Simulation summary

Formula & Symmetry & Theory & Calculated smallest direct band-gap energy E$_g$,dir [eV] & Calculated band-gap energy (incl. SOC) [eV] \\
\hline
C8H16HgMnN12S8 & I-4 & HSE06 & 3.94 & 3.88 \\